Computed values

ZrMoN (P4/nmm), (100) surface, 8.0 Å film by LDA (remark: doubtful: it includes the strain energy of another functional's geometry) => E_surf 3.27 J/m²
SrBiO3 (C2/c), Sn substituting for Bi (site 2 of 2), 1 in 8 by rev-vdW-DF2 (remark: doubtful: it includes the strain energy of another functional's geometry) => substitution energy E_sub -0.94 eV
cubic intermetallic Mo3Rh (Pm-3n, no. 223) by SevenNet-0 (machine-learned potential) => Voigt–Reuss–Hill shear modulus 71.50 GPa, Young's modulus E in the Hill approximation 197.7 GPa, C11 453.3 GPa, C12 193.7 GPa, C44 46.87 GPa, ν (Hill average) 0.382
hexagonal MnSe (manganese selenide) (P63/mmc, no. 194), (11-20) slab, 5.6 Å film by HISS (remark: not the ground state) => maximum site-projected spin moment 4.436 μ_B
orthorhombic intermetallic TiMo (Pmmn, no. 59), neutral titanium-on-molybdenum antisite (TiMo) (8-fold site), 32-atom cell, Ti-rich by SevenNet-l3i5 (machine-learned potential) => E_f 0.10 eV
fluorite-type PtAl2 (Fm-3m) by GAM => density of states within about 0.4 eV of the Fermi energy 0.376 states/eV per atom
rhombohedral Ca2Rh3P (calcium rhodium phosphide) (R-3m, no. 166), neutral rhodium vacancy (VRh), 24-atom cell, from the pure elements by PBEsol => E_f 1.31 eV
tetragonal intermetallic NiCu6Al (P4/mmm, no. 123), platinum substituting for copper (PtCu) (next to 2 Al, 8 Cu and 2 Ni), 1 in 24 by HSE06 => density of states within about 0.4 eV of the Fermi energy 0.274 states/eV per atom
Ag7Cu3 (P4/mmm), (110) surface, 6.0 Å film by r²SCAN (remark: doubtful) => density of states within about 0.2 eV of the Fermi energy 0.246 states/eV per atom
monoclinic W3S5Te (Cm, no. 8) by r²SCAN+D3(BJ) => directionally averaged hole effective mass (harmonic mean) 0.781 m₀
monoclinic ordered Sn0.125Si0.875 (P21/m, no. 11), indium substituting for tin (InSn), 1 in 8 by rev-vdW-DF2 => density of states within about 0.4 eV of the Fermi energy 0.132 states/eV per atom
orthorhombic SrAl2Se4 (strontium aluminum selenide) (Cccm, no. 66), germanium substituting for aluminum (GeAl), 1 in 16 by optPBE-vdW (remark: doubtful: it includes the strain energy of another functional's geometry) => substitution energy E_sub 2.51 eV
tetragonal intermetallic YPdAuAg (I-4m2, no. 119) by SevenNet-0 (machine-learned potential) (remark: doubtful: it relaxed to a cell whose proportions differ from the given one's by over 8%) => volume 19.6 Å^3/atom
tetragonal intermetallic TaRuCo2 (I4/mmm, no. 139), neutral ruthenium vacancy (VRu), 32-atom cell, from the pure elements by r²SCAN+SOC (remark: doubtful: it includes the strain energy of another functional's geometry) => E_f 2.26 eV
Ta4Ru5Zn (P4/mmm), (110) surface, 4.5 Å film by r²SCAN (remark: doubtful) => density of states within about 0.2 eV of the Fermi energy 0.715 states/eV per atom
monoclinic Pb2HgO2Cl2 (C2/m, no. 12), (010) slab, 9.7 Å film by r²SCAN => E_surf 0.38 J/m²
rhombohedral LiSbO3 (lithium antimonate) (R-3c, no. 167), (11-20) slab, 7.8 Å film by r²SCAN => ionization energy 7.63 eV
Ga6AlSb7 (P1) by r²SCAN => unit cell dimension a 4.346 Å, b-axis length 9.697 Å, c 10.63 Å
cubic V12Mo2SiGe (Fm-3, no. 202) by LAK (remark: doubtful: it includes the strain energy of another functional's geometry) => formation energy referenced to the Pm-3 phases of V6MoSi and V6MoGe -0.113 meV per atom
tetragonal La5As4S (I4/mmm, no. 139), (110) slab, 9.1 Å film by r²SCAN+D4 => E_surf 0.73 J/m²
triclinic Sr3Tl6As4P2 (P-1, no. 2) by r²SCAN => volume 29.5 Å^3/atom
Pb2SnSe3 (C2/m) by HSE06 => formation enthalpy -0.54 eV atom⁻¹
orthorhombic intermetallic NbPt2 (Immm, no. 71), (110) slab, 4.6 Å film by PBEsol => WF 4.78 eV
trigonal Ba3Nb2TiO9 (barium niobium titanium oxide) (P-3m1, no. 164), neutral niobium vacancy (VNb), 30-atom cell, from the pure elements by r²SCAN-L (remark: doubtful: it includes the strain energy of another functional's geometry) => E_f 5.57 eV